formula  case  functional  remark  result
bare W(110) surface  ordered monolayer of the carboxylic acid C12H24O3 (R-COOH → RCOO* + ½ H2, R = 11-hydroxyundecyl), 3.54 molecules per nm², 1 per cell  BEEF-vdW on rev-vdW-DF2 geometries  not checked against measurements; a carboxylate has bent over, and binds through its carbon too  ΔE$_{rxn}$ per molecule (vs uncoated surface + gas, negative if favourable) -2.38 eV
bare Ta(110)  ordered monolayer of the thiol C10H5F17S (R-SH → RS* + ½ H2, R = 1H,1H,2H,2H-perfluorodecyl), 3.72 molecules per nm², 2 per cell  r2SCAN+rVV10 on rev-vdW-DF2 geometries  not checked against measurements  ΔE$_{rxn}$ per molecule (vs uncoated surface + gas, negative if favourable) -3.95 eV; work function of the surface without the monolayer 5.01 eV
bare Mo(110) surface  ordered monolayer of the amine C6H7N (R-NH2 → RNH2*, R = phenyl), 4.77 molecules per nm², 2 per cell  r2SCAN+rVV10 on rev-vdW-DF2 geometries  not checked against measurements  ΔE$_{rxn}$ per molecule (vs uncoated surface + gas, negative if favourable) -1.15 eV; work function of the surface without the monolayer 4.76 eV
bare α-Al$_{2}$O$_{3}$(0001) slab  ordered monolayer of the carboxylic acid C5H10O2 (R-COOH → RCOO* + H*, R = butyl, H* on a surface anion), 5.11 molecules per nm², 1 per cell  r2SCAN+rVV10 on rev-vdW-DF2 geometries  not checked against measurements  ΔE$_{rxn}$ per molecule (vs uncoated surface + gas, negative if favourable) -2.56 eV
bare monoclinic ZrO2(-111)  ordered monolayer of the carboxylic acid C3H6O2 (R-COOH → RCOO* + H*, R = ethyl, H* on a surface anion), 4.51 molecules per nm², 2 per cell  BEEF-vdW on rev-vdW-DF2 geometries  not checked against measurements  ΔE$_{rxn}$ per molecule (vs uncoated surface + gas, negative if favourable) -1.56 eV
bare (111) surface of Cu$_{2}$O  ordered monolayer of the sulfonic acid C18H38O3S (R-SO3H → RSO3* + H*, R = octadecyl, H* on a surface anion), 4.84 molecules per nm², 3 per cell  r2SCAN+rVV10 on rev-vdW-DF2 geometries  not checked against measurements; a non-stoichiometric surface may be more stable; not every molecule is bonded to the surface; protons moved, so the layer isn't quite the equation's product; includes a rearrangement of the surface  ΔE$_{rxn}$ per molecule (vs uncoated surface + gas, negative if favourable) -3.20 eV
bare Ru(0001)  ordered monolayer of the thiol C11H24S (R-SH → RS* + ½ H2, R = undecyl), 4.54 molecules per nm², 2 per cell  r2SCAN+rVV10 on rev-vdW-DF2 geometries  not checked against measurements  ΔE$_{rxn}$ per molecule (vs uncoated surface + gas, negative if favourable) -3.21 eV; work function of the surface without the monolayer 5.16 eV
bare (10$\bar{1}$0) surface of GaN  ordered monolayer of the thiol C12H26S (R-SH → RS* + H*, R = dodecyl, H* on a surface anion), 2.43 molecules per nm², 2 per cell  rev-vdW-DF2  not checked against measurements  ΔE$_{rxn}$ per molecule (vs uncoated surface + gas, negative if favourable) -3.57 eV; SAM formation energy per area vs the unfunctionalized surface and gas-phase precursor (favorable when negative) -8.7 eV/nm²
bare Cu(100) surface  ordered monolayer of the amine C4H11N (R-NH2 → RNH2*, R = butyl), 5.26 molecules per nm², 2 per cell  BEEF-vdW on rev-vdW-DF2 geometries  not checked against measurements  ΔE$_{rxn}$ per molecule (vs uncoated surface + gas, negative if favourable) -0.45 eV; work function of the surface without the monolayer 4.74 eV
bare Ir(111) surface  ordered monolayer of the phosphonic acid C8H19O3P (R-PO(OH)2 → RPO3H* + ½ H2, R = octyl), 4.49 molecules per nm², 2 per cell  optB88-vdW on rev-vdW-DF2 geometries  not checked against measurements; a thicker slab probably binds a little more strongly  ΔE$_{rxn}$ per molecule (vs uncoated surface + gas, negative if favourable) -2.19 eV
bare Co(0001) surface  ordered monolayer of the amine C6H7N (R-NH2 → RNH2*, R = phenyl), 3.17 molecules per nm², 1 per cell  r2SCAN+rVV10 on rev-vdW-DF2 geometries  not checked against measurements  ΔE$_{rxn}$ per molecule (vs uncoated surface + gas, negative if favourable) -1.17 eV; work function of the surface without the monolayer 5.10 eV
bare Ag(111) surface  ordered monolayer of the thiol C12H10S (R-SH → RS* + ½ H2, R = biphenyl-4-yl), 3.47 molecules per nm², 1 per cell  r2SCAN+rVV10 on rev-vdW-DF2 geometries  not checked against measurements; without the metal adatoms that real thiolates bind  ΔE$_{rxn}$ per molecule (vs uncoated surface + gas, negative if favourable) -1.63 eV
bare rutile TiO2(110)  ordered monolayer of the thiol C8H18S (R-SH → RS* + H*, R = octyl, H* on a surface anion), 3.49 molecules per nm², 2 per cell  BEEF-vdW on rev-vdW-DF2 geometries  not checked against measurements; sensitive to the slab's thickness; protons moved, so the layer isn't quite the equation's product  ΔE$_{rxn}$ per molecule (vs uncoated surface + gas, negative if favourable) -0.84 eV
H-capped Si(111) (every first-layer Si bearing a single H)  ordered monolayer of the alkene C14H28 (Si-H* + R-CH=CH2 → Si-CH2CH2R*, R = dodecyl), 3.13 molecules per nm², 2 per cell  r2SCAN+rVV10 on rev-vdW-DF2 geometries  not checked against measurements  ΔE$_{rxn}$ per molecule (vs uncoated surface + gas, negative if favourable) -2.34 eV
bare m-HfO$_{2}$($\bar{1}$11) surface  ordered monolayer of the carboxylic acid C19H38O2 (R-COOH → RCOO* + H*, R = octadecyl, H* on a surface anion), 2.29 molecules per nm², 1 per cell  r2SCAN+rVV10 on rev-vdW-DF2 geometries  not checked against measurements  ΔE$_{rxn}$ per molecule (vs uncoated surface + gas, negative if favourable) -4.24 eV
bare (100) surface of TiN  ordered monolayer of the alkyne C14H26 (R-C≡CH → RCC* + ½ H2, R = dodecyl), 4.48 molecules per nm², 2 per cell  r2SCAN+rVV10 on rev-vdW-DF2 geometries  not checked against measurements  ΔE$_{rxn}$ per molecule (vs uncoated surface + gas, negative if favourable) -1.45 eV; work function of the surface without the monolayer 2.78 eV
bare Au(111)  ordered monolayer of the carboxylic acid C9H18O2 (R-COOH → RCOO* + ½ H2, R = octyl), 4.58 molecules per nm², 1 per cell  rev-vdW-DF2  not checked against measurements; without the herringbone reconstruction  ΔE$_{rxn}$ per molecule (vs uncoated surface + gas, negative if favourable) -0.34 eV; SAM formation energy per area vs the unfunctionalized surface and gas-phase precursor (favorable when negative) -1.5 eV/nm²; work function of the surface without the monolayer 5.44 eV
bare m-WO$_{3}$(001) surface  ordered monolayer of the thiol C8H18S (R-SH → RS* + H*, R = octyl, H* on a surface anion), 3.69 molecules per nm², 2 per cell  rev-vdW-DF2  not checked against measurements; protons moved, so the layer isn't quite the equation's product  ΔE$_{rxn}$ per molecule (vs uncoated surface + gas, negative if favourable) -1.51 eV; SAM formation energy per area vs the unfunctionalized surface and gas-phase precursor (favorable when negative) -5.6 eV/nm²
bare rutile SnO2(110)  ordered monolayer of the thiol C12H26S (R-SH → RS* + H*, R = dodecyl, H* on a surface anion), 3.11 molecules per nm², 2 per cell  rev-vdW-DF2  not checked against measurements; sensitive to the slab's thickness  ΔE$_{rxn}$ per molecule (vs uncoated surface + gas, negative if favourable) -2.71 eV; SAM formation energy per area vs the unfunctionalized surface and gas-phase precursor (favorable when negative) -8.4 eV/nm²
bare Pt(111) surface  ordered monolayer of the thiol C11H24S (R-SH → RS* + ½ H2, R = undecyl), 5 molecules per nm², 1 per cell  rev-vdW-DF2  not checked against measurements  ΔE$_{rxn}$ per molecule (vs uncoated surface + gas, negative if favourable) -2.26 eV; SAM formation energy per area vs the unfunctionalized surface and gas-phase precursor (favorable when negative) -11.3 eV/nm²; work function of the surface without the monolayer 5.98 eV